Simulation summary

| compound | space group | system | method | mean lattice thermal conductivity at 800 K by the Boltzmann equation in HSE06 [W/(m K)] | lattice thermal conductivity in its worst direction at 800 K by the Boltzmann equation in HSE06 [W/(m K)] | ratio of the best direction's lattice thermal conductivity to the worst's at 800 K by the Boltzmann equation in HSE06 | mean width of the phonons, as a share of their frequency, at 800 K by the Boltzmann equation in HSE06 [%] |
|---|---|---|---|---|---|---|---|
| zinc-blende GeSi | F-43m | temperature: 800 | Boltzmann equation in the hybrid HSE06 | 45.81 | 45.81 | 1.00 | 0.63 |